Computed values

- reaction of adsorbed MoH2 with adsorbed H to form adsorbed MoH and adsorbed H2 on the Si-terminated (112) surface of MoSi2 in the tetragonal structure: harmonic transition-state theory on RPBE//rev-vdW-DF2 (remark: probably too high; only an estimate, as no saddle converged) log10 of the forward reaction rate per site in s⁻¹ at unit coverages and 200 °C 6.9, log10 of the forward reaction rate per site in s⁻¹ at unit coverages and 300 °C 8.6, log10 of the forward reaction rate per site in s⁻¹ at unit coverages and 400 °C 9.8, log10 of the reverse reaction rate per site in s⁻¹ at unit coverages and 300 °C 12.4
- amorphous InGaZnO4 (cooled at 3 K/ps), O atom (bonded to 1 In, 1 Ga and 1 Zn; 3.17 Å from the defect) at an O vacancy holding one H (charge -1; as H on metal; the missing O was bonded to 3 In; nearest metals In at 1.9 Å, In at 1.9 Å, In at 2.0 Å, Zn at 2.9 Å and Ga at 3.5 Å): r2SCAN meta-GGA (remark: not checked against measurements; a learned potential made the glass; metals trap two of the electrons, and in HSE06 such forms are almost never as stable as charge +1; includes a lasting rearrangement of the glass; without the cell's charged background, about 0.2 eV higher per unit of positive charge; with the core hole its sign may differ) initial-state O 1s binding energy relative to the average for oxygen in the defect-free film -0.36 eV, O 1s binding energy shift in the initial-state approximation, relative to the same atom without the defect -0.07 eV
- dissociative electron attachment to gas-phase Pd(OAc)2 yielding rearranged Pd(OAc)⁻ and OAc: PBE0-D3(BJ)//ωB97X-D3(BJ) (remark: not checked against measurements) thermodynamic threshold (T = 0 K) 2.02 eV
- breakdown of CHCHCHCH already adsorbed on N/Ti-terminated TiN(100) into CHCHCH* and CH*: rev-vdW-DF2 C–C distance at the transition state (breaking bond) 2.29 Å, modulus of the imaginary harmonic frequency of the transition structure on a rigid slab 172 cm^-1, Q_ads^TS (Bader, net) -0.47 e, ZPE(TS) − ZPE(reactant state) -0.04 eV
- the gas-phase dissociation Nb(NtBu)H3 → Nb(NtBu)H2 + H: B2GP-PLYP-D3(BJ)//ωB97X-D3(BJ) (remark: not checked against measurements) bond dissociation energy at 0 K 3.03 eV
- amorphous SiBCN network in which 8% of the atoms are hydrogen (simulation cell Si28B24N54C8H10), one N2 molecule, at one cell's bottleneck, in a ring of 3 Si, 2 B, 1 C and 4 N atoms, centred 1.17 Å from the nearest atom of the undisturbed glass, closest contact N to N 2.26 Å: r2SCAN+rVV10 (remark: the glass is a bond-switching model; for the intact gas, which may also react with the glass; counted from a lower form of the glass) jump length across the barrier 6.7 Å, largest net atomic displacement in the glass network on barrier crossing 0.7 Å, barrier height of that single hop above the higher of its two minima, at coarser numerical settings 3.03 eV, single-hop migration barrier from the deeper site (coarser settings) 4.29 eV
- reaction ZrF2Cl2(g) + e⁻ → ZrFCl2⁻(g) + F(g): ωB97M-V//ωB97X-D3(BJ) (remark: not checked against measurements; a ground state's spin is unsure) thermodynamic threshold (T = 0 K) 5.24 eV
- surface dissociation step COH* + * → CO* + H* on Co/Si-terminated CoSi(100): harmonic transition-state theory on optB88-vdW//rev-vdW-DF2 (remark: the same calculation in rev-vdW-DF2 missed its lab check on barriers; the saddle has no imaginary mode on a rigid slab; the saddle is mainly another motion than the bond's breaking) log10(k_1/s⁻¹), forward step, T = 200 °C 11.0, log10(k_1/s⁻¹), forward step, T = 300 °C 11.3, log10(k_1/s⁻¹), forward step, T = 400 °C 11.5, log10 of the reverse reaction rate per site in s⁻¹ at unit coverages and 300 °C -5.5
- wurtzite gallium nitride, Pd_{i}: r2SCAN meta-GGA palladium Bader net charge at a total defect charge of +3 0.62 e, palladium Bader net charge at a total defect charge of +2 0.43 e, palladium Bader net charge at a total defect charge of +1 0.04 e, palladium Bader net charge at a total defect charge of 0 -0.15 e
- α-cristobalite SiO2 cut along the (101) plane and hydroxylated to 4.9 Q³ Si–OH groups per nm², etch step (*O)2SiF2 + H2S(g) → (*O)SiF2(SH) + *OH (H2S breaking the Si-O back bond; once the site has reacted with 1 HF), simulation box with 1.63 nm² in-plane area: rev-vdW-DF2//r2SCAN+rVV10 (remark: not checked against measurements) energy change on adsorption of the intact reactant (negative if bound) -0.49 eV, E_rxn (product minus isolated reactants) 0.41 eV, net energy change from non-interacting reactants to product at the preferred site among those tested 0.25 eV
- first transition state in the aqueous cleavage of the Si-H bond of SiH(GeH3)2-H (a cluster model of SiGe) by HF2⁻, 3 further explicit waters, etchant at 1 mol/L, associative path; at this point: Si-F forms: B3LYP-D4/C-PCM Si(central)–H(leaving) bond length 1.485 Å, imaginary frequency (absolute value) 57 cm^-1, d(Si–F) of the forming bond 2.054 Å, angle between the forming bond and the leaving-group bond 83 °
- an O vacancy near the interface of orthorhombic Hf0.5Zr0.5O2(100) on amorphous SiO2, 0.3 Å into the orthorhombic Hf0.5Zr0.5O2 from interface 1, total charge +1, reaction: H in the O vacancy → the vacancy + H on a nearby anion: r2SCAN + transition-state theory with a kT/h prefactor (remark: one path at one site in one model; not checked against measurements) log₁₀ of the forward reaction rate (s⁻¹) including zero-point energy at 125 °C -2.4, log₁₀ of the forward reaction rate (s⁻¹) including zero-point energy at 400 °C 4.1, log10 of the ZPE-corrected reverse rate constant in s⁻¹ at 125 °C 6.1, log10 of the ZPE-corrected reverse rate constant in s⁻¹ at 400 °C 9.1
- gaseous Hf(EtCp)(NMe2)3, name: tris(dimethylamido)(ethylcyclopentadienyl)hafnium: binary-encounter-Bethe (BEB) theory on Hartree-Fock orbitals with an ωB97M-V threshold (remark: not checked against measurements; Hartree-Fock's electronic state may differ from DFT's) Maxwellian EII rate coefficient at kT_e = 2 eV 1.7e-15 m³/s, Maxwellian EII rate coefficient at kT_e = 3 eV 1.1e-14 m³/s, Maxwellian EII rate coefficient at kT_e = 5 eV 6e-14 m³/s, Maxwellian EII rate coefficient at kT_e = 10 eV 3e-13 m³/s
- H interstitial in an amorphous Ga-Zn mixed oxide (Ga:Zn = 1:2 by moles of metal), mean over samples: HSE06 + transition-state theory with r2SCAN prefactors (remark: a learned potential made the glass; the activation energy is too high, to judge by measurements) E_a from an Arrhenius fit of the defect diffusivity over 100–400 °C, charge state +1 1.34 eV
- an isolated pair of neutral K and W atoms, lowest electronic state found, relative to the separate atoms: scalar-relativistic PBE0 (remark: not checked against measurements) two-body interaction energy at 0.3 Å separation 8079.0 eV, two-body interaction energy at 0.35 Å separation 5396.1 eV, two-body interaction energy at 0.4 Å separation 3714.9 eV, two-body interaction energy at 0.45 Å separation 2604.2 eV, two-body interaction energy at 0.5 Å separation 1867.4 eV, two-body interaction energy at 0.6 Å separation 1031.1 eV
- CH2CNHC adsorbed on Co(0001): rev-vdW-DF2 smallest bond length between C of the adsorbate and Co of the surface 1.84 Å, smallest bond length between N of the adsorbate and Co of the surface 2.09 Å, length of the longest C-N bond within the adsorbed species 1.43 Å, intra-adsorbate N–H bond length 1.03 Å, C–C bond length in the adsorbate 1.42 Å, length of the longest C-H bond within the adsorbed species 1.10 Å